DFT results

Q: What does r2SCAN with spin–orbit coupling give for electron carriers in distorted antiperovskite AsCa3N?
A: The thermopower S with 1e+18 carriers/cm³ at 300 K is -440 μV K⁻¹, the thermopower S with 1e+19 carriers/cm³ at 300 K is -252 μV K⁻¹, the thermopower S with 1e+20 carriers/cm³ at 300 K is -100 μV K⁻¹ and the thermopower S with 1e+21 carriers/cm³ at 300 K is -27 μV K⁻¹.

Task: estimate the r2SCAN+rVV10 result for H2S (Pbcm).
Answer: mean on-site force constant Φ_ii of H 141 N/m and mean on-site force constant Φ_ii of S 294 N/m

Q: What does HSE06 give for electron carriers in high-temperature GeS2?
A: The thermopower S with 1e+18 carriers/cm³ at 600 K is -604 μV K⁻¹, the thermopower S with 1e+19 carriers/cm³ at 600 K is -406 μV K⁻¹, the thermopower S with 1e+20 carriers/cm³ at 600 K is -209 μV K⁻¹ and the thermopower S with 1e+21 carriers/cm³ at 600 K is -43 μV K⁻¹.

Q: What does r2SCAN give for cubic AlN (F-43m) (temp. 300 K)?
A: The 100 × F_cubic/F_harmonic at classical thermal displacements is 12, the % of heat-carrying phonon scattering from 4ph processes is 2 and the coherences' conductivity κ_C as a percentage of total lattice thermal conductivity is 1.

Task: estimate the r2SCAN and HSE06 result for MgNbF6 (C2/m).
Answer: total (electronic + ionic) dielectric constant 5.5

Task: estimate the r2SCAN result for cubic CTi2 (Fd-3m).
Answer: dω/dP of the highest-frequency phonon 4.8 cm-1/GPa, Grueneisen coefficient of the highest-lying vibrational mode 0.98, lowest mode Grüneisen parameter γ_i, excluding modes below 50 cm-1 0.62 and bulk modulus 148 GPa

Q: What does r2SCAN+rVV10 give for monoclinic Cl3In (C2/m)?
A: The average phonon frequency of the In atoms is 130 1/cm and the average phonon frequency of the Cl atoms is 181 1/cm.

Q: What does r2SCAN give for orthorhombic C2Cr3 (temp. 300 K)?
A: The median speed of heat-carrying phonons along the highest-κ direction is 3.5 km/s and the median lifetime of the phonons responsible for heat conduction along the easiest heat-flow direction is 7.1 ps.

Task: estimate the HSE06 with spin–orbit coupling result for electron carriers in tetragonal BeGeP2 (I-42d).
Answer: maximum power factor divided by relaxation time at 300 K 8.5 ×10¹⁰ W/(m K² s), maximum power factor divided by relaxation time at 600 K 32 ×10¹⁰ W/(m K² s) and maximum power factor divided by relaxation time at 900 K 66 ×10¹⁰ W/(m K² s)

Q: What does r2SCAN give for Na5Sm4Si4O16F (I-4) (remark: signs depend on the cell's orientation)?
A: The electronic term of the EO tensor element r63 is 0.00 pm/V, the electronic term of the EO tensor element r41 is 0.00 pm/V, the electronic term of the EO tensor element r51 is 0.09 pm/V and the electronic term of the EO tensor element r13 is 0.10 pm/V.

Task: estimate the HSE06 with spin–orbit coupling result for p-type transport in monoclinic AsBe2P3Si2 (C2).
Answer: thermopower S with 1e+18 carriers/cm³ at 600 K 619 μV K⁻¹, thermopower S with 1e+19 carriers/cm³ at 600 K 422 μV K⁻¹, thermopower S with 1e+20 carriers/cm³ at 600 K 235 μV K⁻¹ and thermopower S with 1e+21 carriers/cm³ at 600 K 87 μV K⁻¹

Q: What does r2SCAN with spin–orbit coupling give for electron carriers in rhombohedral Ca2O8P2Sr (R-3m)?
A: The thermopower S with 1e+18 carriers/cm³ at 300 K is -625 μV K⁻¹, the thermopower S with 1e+19 carriers/cm³ at 300 K is -426 μV K⁻¹, the thermopower S with 1e+20 carriers/cm³ at 300 K is -231 μV K⁻¹ and the thermopower S with 1e+21 carriers/cm³ at 300 K is -70 μV K⁻¹.

Q: What does r2SCAN give for rhombohedral ordered Hf0.5Zr0.5C (R-3m)?
A: The E_form is -1.04 eV atom⁻¹.

Q: What does r2SCAN give for glaserite-type K3O8ScV2?
A: The d_NN(V–O) is 1.64 angstrom, the d_NN(Sc–O) is 2.11 angstrom and the d_NN(K–O) is 2.56 angstrom.

Task: estimate the r2SCAN with spin–orbit coupling result for electron carriers in monoclinic Ag2GeHgSeTe3 (Cm) (remark: The undoped crystal's own electrons and holes change the coefficient by 10 μV/K or more up to 10¹⁸ per cm³ at 300 K, up to 10¹⁹ at 600 K and up to 10¹⁹ at 900 K, and the second set's often at heavier doping and lower temperature too. Those values hang on the gap, and on giving electrons and holes the same relaxation time. r2SCAN usually makes a gap too narrow. HSE06 gives these bands a gap of 0.38 eV).
Answer: maximum power factor per unit relaxation time (PF/τ) for Seebeck magnitudes ≥ 100 μV/K at 300 K 3.2 ×10¹⁰ W/(m K² s) and maximum power factor per unit relaxation time (PF/τ) for Seebeck magnitudes ≥ 100 μV/K at 600 K 17 ×10¹⁰ W/(m K² s)

Q: What does r2SCAN with spin–orbit coupling give for orthorhombic Ba2MgP2 (Ibam) (remark: The undoped crystal's own electrons and holes change the coefficient by 10 μV/K or more up to 10¹⁸ per cm³ at 900 K, and the second set's often at heavier doping and lower temperature too. Those values hang on the gap, and on giving electrons and holes the same relaxation time. r2SCAN usually makes a gap too narrow. HSE06 gives these bands a gap of 1.27 eV)?
A: The intrinsic carrier concentration n_i at T = 600 K is 4.5e+15 per cm³ and the intrinsic carrier concentration n_i at T = 900 K is 2.2e+17 per cm³.